Computed values

DD-PBE0 on HSE06 geometries gives Cd on Ga's site next to Si on Ga's site in wurtzite GaN (P63mc) (charge +1, spin 1/2, about C1 symmetry) a combined contribution of all cadmium atoms to the net spin magnetisation of 0.04 electrons, a combined contribution of all gallium atoms to the net spin magnetisation of -0.02 electrons, a combined contribution of all nitrogen atoms to the net spin magnetisation of 0.98 electrons and a combined contribution of all silicon atoms to the net spin magnetisation of 0.00 electrons.